[r2SCAN] Pt3NiGeSi3 (Pm): electronic density of states near the Fermi level (within about 0.4 eV) = 0.277 states/eV per atom
[rev-vdW-DF2] PdTiMoS6 (Cm), Se substituting for S (site 4 of 6), 1 in 18: electronic density of states near the Fermi level (within about 0.4 eV) = 0.238 states/eV per atom
[rev-vdW-DF2] FeVTe4 (P-6m2), neutral Fe vacancy, 24-atom cell: electronic density of states near the Fermi level (within about 0.4 eV) = 0.715 states/eV per atom, DOS spin polarization near E_F = -22.12 %, M_tot per cell = 4.08 Bohr magnetons, maximum spin magnetic moment on a single atom = 0.803 Bohr magnetons
[r2SCAN+rVV10] Mg5Au (R32), neutral Au-on-Mg antisite (next to 3 Au and 9 Mg), 24-atom cell: electronic density of states near the Fermi level (within about 0.4 eV) = 0.322 states/eV per atom
[PBEsol] Ga3Al3N5P (P3m1): electronic density of states near the Fermi level (within about 0.4 eV) = 0.068 states/eV per atom
[PBEsol] PtPdGe2 (P2_1), neutral platinum-on-germanium antisite defect (Pt_{Ge}) (7-fold site), 32-atom simulation cell: electronic density of states near the Fermi level (within about 0.4 eV) = 0.362 states/eV per atom
[WC] Pt2Pd2GeSn (Pmmm): electronic density of states near the Fermi level (within about 0.4 eV) = 0.294 states/eV per atom
[PBE] Hf2ZrNi3Al3 (Amm2): electronic density of states near the Fermi level (within about 0.4 eV) = 0.490 states/eV per atom